Calculations on orthorhombic sodium tetrachlorogallate (space group P2_12_12_1) with r2SCAN+rVV10 and r2SCAN yield a largest effective transverse piezoelectric coefficient of a clamped film of 0.12 C/m² and an energy harvesting figure of merit in the optimum orientation of 0.28 GPa.
Calculations on orthorhombic BaSrCu2O4 (space group Amm2) with r2SCAN and HSE06 yield a largest effective transverse piezoelectric coefficient of a clamped film of 0.84 C/m².